## barium scandium zirconium oxide (Ba2ScZrO6) (C2/m), on the lattice of Ba2YZrO6
DFT (r2SCAN) results
remark: without LO-TO splitting
top optical phonon: 668 cm-1